First-principles data

formula  theory  distance to the closest Ni atom at the foot of the step [Å]  Bader charge at the step's foot [e]  Hirshfeld local magnetic moment magnitude at the bottom of the step [Bohr magnetons]
single Ti adatom at a close-packed step of Ni(100)  RPBE  2.34  1.14  0.48